NaBaTa$_2$O$_6$ (sodium barium tantalum oxide) (space group P6$_3$/mmc) by r2SCAN -> bulk elastic modulus 161 GPa
Rh-Pd-Pt-Zn compound RhPd$_3$PtZn$_5$ (space group R3m) by r2SCAN -> bulk elastic modulus 176 GPa
Na$_2$H(OH) (space group Pnma) by PBE -> bulk elastic modulus 21 GPa
Zr-Co-In compound Zr$_2$Co$_2$In (space group P4/mbm) by r2SCAN -> bulk elastic modulus 122 GPa
Y2CoAlO6 (space group P21/c) by PBE -> bulk elastic modulus 192 GPa
ErIrPtSi$_2$ (erbium iridium platinum silicide) (space group P4/nmm) by PBE -> bulk elastic modulus 174 GPa
PrPt$_3$Si (praseodymium platinum silicide) (space group P4mm) by PBE -> bulk elastic modulus 152 GPa
Ti2VSi4Sb2 (space group Cmcm) by PBE -> bulk elastic modulus 122 GPa
Zr$_4$C$_3$O (space group Pm-3m) by r2SCAN -> bulk elastic modulus 234 GPa
V-Zn-Al compound VZnAl$_2$ (space group P4/mmm) by r2SCAN -> bulk elastic modulus 131 GPa
Mg$_4$VO$_5$ (magnesium vanadium oxide) (space group I4/m) by r2SCAN -> bulk elastic modulus 172 GPa
Sc$_6$TeO$_{12}$ (space group R-3) by r2SCAN -> bulk elastic modulus 178 GPa